First-principles data

| Crystal | Symmetry | Case | Functional | N(E) within ~0.4 eV of EF [states/eV per atom] |
|---|---|---|---|---|
| AuCu3-type lanthanum tristannide | - | - | PBE+D3(BJ) | 0.583 |
| Ca₂MgPbGe₂ | No. 115 | - | PBEsol+D3(BJ) | 0.418 |
| AgSe | F-43m | Cd substituting for Ag, 1 in 16 | PBEsol | 0.823 |
| GeSiCSn | R3m | Ga substituting for Si, 1 in 7 | PBE | 0.109 |